{"compound": "aqueous cleavage of the Si-O bond of Si(OPO(OH)2)(OSiH3)2-OSiH3 (a cluster model of SiO2) by water", "system": "3 further explicit waters, in pure water, associative path", "method": "ωB97M-V/SMD//B3LYP-D4", "remark": "this method missed its lab check", "G_rel of the reactant complex (RC) at 25 °C, with the infinitely separated reactants set to zero [kJ mol⁻¹]": -17.9, "relative Gibbs energy of TS1 (Si-O formation, 25 °C, separated reactants taken as zero) [kJ mol⁻¹]": 23.5, "free energy of intermediate 1 (adduct) at 25 °C with respect to the separated reactants [kJ mol⁻¹]": 22.0, "ΔG‡(TS2, H transfer) measured from the separated reactants at 25 °C [kJ mol⁻¹]": 29.3, "ΔG(separated reactants → adduct Int2) at 25 °C [kJ mol⁻¹]": 24.2, "relative free energy ΔG of the adduct INT3 at 25 °C with the separated reactants as reference [kJ mol⁻¹]": 36.7}
{"compound": "HfCo6Ge6", "space_group": "P6/mmm", "system": "r2SCAN structure", "method": "PBEsol + Boltzmann transport with a constant mean free path", "remark": "the same calculation in r2SCAN missed its lab check; so anisotropic that a polycrystal's value can lie far from the mean", "Hall carrier density at 295 K from the absolute value of the average Hall coefficient [×10²² cm⁻³]": 3.08, "carrier Hall mobility normalised to a mean free path of 1 nm at 295 K [cm2/V·s]": 1.25}
{"compound": "dissociative electron attachment to gas-phase CF3CH2OCF2CHF2 forming CHF2⁻ and CF3CH2OCF2", "system": "parent molecule: 1,1,2,2-tetrafluoroethyl 2,2,2-trifluoroethyl ether", "method": "ωB97M-V//ωB97X-D3(BJ)", "remark": "not checked against measurements", "0 K thermochemical threshold energy [eV]": 3.32}
{"compound": "F-43m SiGe host with thallium incorporated at 3.12% of the silicon lattice positions (7.3×10²⁰ cm⁻³)", "system": "ordered alloy, periodic array of neutral dopants, at the undoped r2SCAN lattice, no spin-orbit coupling", "method": "LAK on r2SCAN geometries", "remark": "the same calculation in HSE06 missed its lab check", "calculated bandgap shift upon doping, measured between the host-like band edges [eV]": -0.195}